ZnSe (space group #216), shear displacement of 1/6[11$\bar{2}$] across the (111) slip plane, in the glide set, with 10×10²⁰ free electrons per cm³ by DFT-r2SCAN (remark: not checked against measurements) → unstable stacking fault energy γ$_{usf}$ with relaxation only normal to the slip plane 703 mJ/m², fractional slip displacement at the energy maximum, relaxed only along the plane normal 0.5, τ$_{max}$ (relaxed only along the normal) 10.15 GPa, generalized stacking fault energy (GSFE) at the end of the slip path, relaxed only normal to the fault plane 29.0 mJ/m²
GaP (space group #216), shear displacement of 1/6[11$\bar{2}$] across the (111) slip plane, in the glide set, under 2% tensile biaxial strain in the plane by LDA on r2SCAN geometries (remark: not checked against measurements) → unstable stacking fault energy γ$_{usf}$ with relaxation only normal to the slip plane 1367 mJ/m², generalized stacking fault energy (GSFE) at the end of the slip path, relaxed only normal to the fault plane 58.3 mJ/m²
GeO2 (space group P42/mnm), slip by [10-1] on (101), between atomic planes 0.74 Å apart by DFT-r2SCAN (remark: not checked against measurements) → unstable stacking fault energy γ$_{usf}$ with relaxation only normal to the slip plane 4182 mJ/m², fractional slip displacement at the energy maximum, relaxed only along the plane normal 0.31, τ$_{max}$ (relaxed only along the normal) 50.09 GPa
Au (space group #225), shear displacement of 1/6[11$\bar{2}$] across the (111) slip plane, under 3% tensile strain along the plane's normal, counting the work against that constant stress by DFT-r2SCAN (remark: not checked against measurements) → unstable stacking fault energy γ$_{usf}$ with relaxation only normal to the slip plane 33.7 mJ/m², fractional slip displacement at the energy maximum, relaxed only along the plane normal 0.55, τ$_{max}$ (relaxed only along the normal) 0.62 GPa, generalized stacking fault energy (GSFE) at the end of the slip path, relaxed only normal to the fault plane 12.7 mJ/m²
Cu$_{3}$Ge (space group #59), [100](010) slip, between atomic planes 2.08 Å apart, axes b < c < a by LDA on r2SCAN geometries (remark: not checked against measurements) → unstable stacking fault energy γ$_{usf}$ with relaxation only normal to the slip plane 661 mJ/m²
AlAs (space group #216), shear displacement of 1/2[1$\bar{1}$0] across the (111) slip plane, in the glide set by HSE06 on r2SCAN geometries (remark: not checked against measurements) → unstable stacking fault energy γ$_{usf}$ with relaxation only normal to the slip plane 3991 mJ/m²
InP (space group F-43m), slip by 1/2[1-10] on (111), in the shuffle set, with 10×10²⁰ free electrons per cm³ by HSE06 on r2SCAN geometries (remark: not checked against measurements) → γ$_{us}$ (normal and lateral relaxation) 660 mJ/m²
HfN (space group #225), shear displacement of 1/2[1$\bar{1}$0] across the (110) slip plane by DFT-r2SCAN (remark: not checked against measurements) → unstable stacking fault energy γ$_{usf}$ with relaxation only normal to the slip plane 1368 mJ/m², fractional slip displacement at the energy maximum, relaxed only along the plane normal 0.31, τ$_{max}$ (relaxed only along the normal) 24.57 GPa
CdS (space group #186), shear displacement of 1/3[$\bar{1}$2$\bar{1}$0] across the (10$\bar{1}$0) slip plane, between atomic planes 2.36 Å apart, under 2% compressive biaxial strain in the plane by LDA on r2SCAN geometries (remark: not checked against measurements) → unstable stacking fault energy γ$_{usf}$ with relaxation only normal to the slip plane 480 mJ/m²
CoAl (space group #221), [001](110) slip, under 3% tensile strain along the plane's normal, counting the work against that constant stress by DFT-r2SCAN (remark: not checked against measurements) → unstable stacking fault energy γ$_{usf}$ with relaxation only normal to the slip plane 1867 mJ/m², fractional slip displacement at the energy maximum, relaxed only along the plane normal 0.5, τ$_{max}$ (relaxed only along the normal) 20.89 GPa
Cd (space group P63/mmc), slip by 1/3[2-1-10] on (0001) by LDA on r2SCAN geometries (remark: not checked against measurements) → unstable stacking fault energy γ$_{usf}$ with relaxation only normal to the slip plane 169 mJ/m²
AuAl$_{2}$ (space group #225), shear displacement of 1/2[1$\bar{1}$0] across the (111) slip plane, between atomic planes 1.74 Å apart by LDA on r2SCAN geometries (remark: not checked against measurements) → unstable stacking fault energy γ$_{usf}$ with relaxation only normal to the slip plane 1377 mJ/m²
TiB2 (space group P6/mmm), slip by [0001] on (11-20), between atomic planes 1.51 Å apart by LDA on r2SCAN geometries (remark: not checked against measurements) → unstable stacking fault energy γ$_{usf}$ with relaxation only normal to the slip plane 4978 mJ/m²
GaSb (space group F-43m), slip by 1/6[11-2] on (111), in the glide set by HSE06 on r2SCAN geometries (remark: not checked against measurements; the cell has little or no gap) → unstable stacking fault energy γ$_{usf}$ with relaxation only normal to the slip plane 1137 mJ/m², generalized stacking fault energy (GSFE) at the end of the slip path, relaxed only normal to the fault plane 47.4 mJ/m²
SiC (space group #186), shear displacement of 1/3[1$\bar{1}$00] across the (0001) slip plane, 6H polytype, in the glide set, with 2×10²⁰ free holes per cm³ by DFT-r2SCAN (remark: not checked against measurements) → unstable stacking fault energy γ$_{usf}$ with relaxation only normal to the slip plane 2915 mJ/m², fractional slip displacement at the energy maximum, relaxed only along the plane normal 0.5, τ$_{max}$ (relaxed only along the normal) 51.54 GPa, generalized stacking fault energy (GSFE) at the end of the slip path, relaxed only normal to the fault plane 2.0 mJ/m²
NiSi$_{2}$ (space group #225), [100](001) slip, between atomic planes 1.31 Å apart, under 3% compressive strain along the plane's normal, counting the work against that constant stress by LDA on r2SCAN geometries (remark: not checked against measurements) → γ$_{us}$ (normal and lateral relaxation) 1604 mJ/m²
Ag$_{3}$Sn (space group #59), [100](010) slip, between atomic planes 2.40 Å apart, axes b < c < a by LDA on r2SCAN geometries (remark: not checked against measurements) → unstable stacking fault energy γ$_{usf}$ with relaxation only normal to the slip plane 445 mJ/m²
ZnO (space group #186), shear displacement of 1/3[$\bar{1}$2$\bar{1}$0] across the (10$\bar{1}$0) slip plane, between atomic planes 1.87 Å apart by PBEsol on r2SCAN geometries (remark: not checked against measurements) → unstable stacking fault energy γ$_{usf}$ with relaxation only normal to the slip plane 1095 mJ/m²
NbC (space group #225), shear displacement of 1/2[1$\bar{1}$0] across the (111) slip plane by LDA on r2SCAN geometries (remark: not checked against measurements) → γ$_{us}$ (normal and lateral relaxation) 1730 mJ/m²
AlSb (space group #216), shear displacement of 1/2[1$\bar{1}$0] across the (111) slip plane, in the shuffle set, under 3% compressive strain along the plane's normal, counting the work against that constant stress by PBEsol on r2SCAN geometries (remark: not checked against measurements) → unstable stacking fault energy γ$_{usf}$ with relaxation only normal to the slip plane 789 mJ/m²
InN (space group #186), shear displacement of 1/3[1$\bar{1}$00] across the (0001) slip plane, in the glide set, under 3% tensile strain along the plane's normal, counting the work against that constant stress by LDA on r2SCAN geometries (remark: not checked against measurements) → unstable stacking fault energy γ$_{usf}$ with relaxation only normal to the slip plane 1320 mJ/m², generalized stacking fault energy (GSFE) at the end of the slip path, relaxed only normal to the fault plane 51.1 mJ/m²
InAs (space group #216), shear displacement of 1/2[1$\bar{1}$0] across the (110) slip plane by DFT-r2SCAN (remark: not checked against measurements) → γ$_{us}$ (normal and lateral relaxation) 1016 mJ/m², normalized displacement at the GSFE curve maximum, with sideways relaxation also allowed 0.5
BN (space group #216), shear displacement of 1/2[1$\bar{1}$0] across the (111) slip plane, in the shuffle set by DFT-r2SCAN (remark: not checked against measurements) → γ$_{us}$ (normal and lateral relaxation) 7031 mJ/m², normalized displacement at the GSFE curve maximum, with sideways relaxation also allowed 0.5
AlN (space group #216), shear displacement of 1/2[110] across the (001) slip plane, between atomic planes 1.09 Å apart by DFT-r2SCAN (remark: not checked against measurements) → unstable stacking fault energy γ$_{usf}$ with relaxation only normal to the slip plane 5510 mJ/m², fractional slip displacement at the energy maximum, relaxed only along the plane normal 0.5, τ$_{max}$ (relaxed only along the normal) 57.29 GPa